amorphous In-Ga-Zn-O (In:Ga:Zn = 1:2:1), Zn atom (bonded to 5 O at 1.90 to 2.30 Å), quenched structure 2, no defects by r²SCAN (remark: such values missed their lab check; a learned potential made the glass) => quadrupole coupling C_Q of ⁶⁷Zn -27.6 MHz, field-gradient asymmetry η 0.12